Computed values

According to PET-OMat-S (machine-learned potential), neutral Au(Ag) in SrAu2AgZn2 (space group P-3m1, #164) (vs. pure elements, 36 atoms/cell) has an E_form of -0.19 eV.
According to PET-MAD-S 1.6 (machine-learned potential), neutral Zr(Hf) in Hf3ZrC4 (space group Pm-3m, #221) (vs. pure elements, 64 atoms/cell) has an E_form of 0.14 eV.
At the r2SCAN+D3(BJ) level, a neutral Sr vacancy (next to 12 Sr) in Sr3Ca5 (space group R-3m) (32-atom cell, Ca-rich) shows an E_form of 1.13 eV.
According to r2SCAN+rVV10, a neutral In-on-Sb antisite (site 3 of 5) in InSb5Te9 (space group P3m1) (45-atom cell, from the pure elements) has an E_form of -0.61 eV.
According to DFT (LDA), a neutral Na-on-K antisite in KNaTa2O6 (space group Amm2) (40-atom cell, from the pure elements) (remark: doubtful: it includes the strain energy of another functional's geometry) has an E_form of 0.57 eV.
According to hybrid DFT (HSE06), neutral S(Te) in MgCdSTe (space group Pmm2, #25) (vs. pure elements, 32 atoms/cell) has an E_form of -0.72 eV.
At the r2SCAN+SOC level, neutral v(Mo) in Chevrel-phase Mo6BiSe8 (vs. pure elements, 30 atoms/cell) (remark: doubtful: it includes the strain energy of another functional's geometry) shows an E_form of 2.09 eV.
At the MACE-MPA-0 (machine-learned potential) level, neutral v(Pt) (site 1 of 3) in Pt5Sn (space group Cmmm, #65) (36-atom supercell, Sn-rich conditions) shows an E_form of -0.06 eV.
According to SG4, neutral In(Sn) (4-fold site) in La2Rh4InSn3 (space group P-4m2, #115) (vs. pure elements, 30 atoms/cell) (remark: doubtful: it includes the strain energy of another functional's geometry) has an E_form of 0.63 eV.
According to BLYP, neutral C(i) in HfWMo2Si8 (space group Cmmm, #65) (vs. pure elements, 24 atoms/cell) (remark: doubtful: it includes the strain energy of another functional's geometry) has an E_form of 2.96 eV.
At the DFT (r2SCAN) level, neutral v(Ga) (next to 6 Ga and 6 Mo) in TiMo3Ga2C2 (space group P3m1, #156) (vs. pure elements, 32 atoms/cell) shows an E_form of 1.99 eV.
At the MACE-MPA-0 (machine-learned potential) level, a neutral La vacancy in La2MnPt4Si3 (space group P-4m2) (30-atom cell, from the pure elements) (remark: not the ground state) shows an E_form of 3.94 eV.
According to DFT-PBEsol, neutral v(Zr) (6-fold site) in Zr10AlSnSb4 (space group C2, #5) (vs. pure elements, 32 atoms/cell) has an E_form of 1.81 eV.
At the mBEEF level, neutral v(Ca) in SrCaGa4 (space group F-43m, #216) (vs. pure elements, 48 atoms/cell) (remark: doubtful: it includes the strain energy of another functional's geometry) shows an E_form of 1.10 eV.
At the DFT (r2SCAN) level, neutral Te(S) in SnGe2STe2 (space group P3m1, #156) (vs. pure elements, 24 atoms/cell) shows an E_form of 0.41 eV.
At the r2SCAN+SOC level, a neutral C vacancy in Sc4CNSe2 (space group P2/m) (32-atom cell, from the pure elements) (remark: doubtful: it includes the strain energy of another functional's geometry) shows an E_form of 2.54 eV.